Calculated properties

optB88-vdW//rev-vdW-DF2 predicts that the reaction HCOOH* → HCOO* + H* on Ru(10-15) precovered with 0.6 p-cymene per nm² (1.69 nm² cell, cymene: p-cymene) (remark: the same calculation in rev-vdW-DF2 missed its lab check on clean surfaces' barriers; the search may have missed a lower arrangement of the layer; the clean surface's value is doubtful; the clean surface's cell may differ in width) has an energy of the transition state less that on the clean surface, both relative to the gas of 0.08 eV.
optB88-vdW//rev-vdW-DF2 predicts that the reaction (CH3)2NNH2* → N(CH3)2* + NH2* on Rh(111) precovered with 1.3 hfac per nm² (1.57 nm² cell, hfac: hexafluoroacetylacetonate) (remark: the same calculation in rev-vdW-DF2 missed its lab check on clean surfaces' barriers; the clean surface's cell may differ in width) has an energy of the transition state less that on the clean surface, both relative to the gas of -0.33 eV.
rev-vdW-DF2 predicts that the reaction Mo(PhEt)2* → Mo(cyclo[C(CHCH3)CHCHCHCHCH])(PhEt)* + H* on Mo(321) precovered with 9.0 NH per nm² (1.67 nm² cell, PhEt: ethylbenzene) (remark: this method missed its lab check on clean surfaces' barriers; the layer rearranges into a higher form than its reference, and a lower one may exist; the search may have missed a lower arrangement of the layer; it binds differently on the clean surface) has an energy of the transition state less that on the clean surface, both relative to the gas of 6.03 eV.